DFT results

## baddeleyite (ZrO2), Se incorporated on the O sublattice (Se_O), on the 4e site with 3 Zr + 1 O neighbours at a mean 2.21 Å
DD-RSH-CAM results
trap level E_t − E_v (4+/2+): 2.47 eV
trap depth E_c − E_t (4+/2+): 3.82 eV
trap level E_t − E_v (2+/0): 3.08 eV
trap depth E_c − E_t (2+/0): 3.21 eV
trap level E_t − E_v (0/2-): 5.91 eV
trap depth E_c − E_t (0/2-): 0.38 eV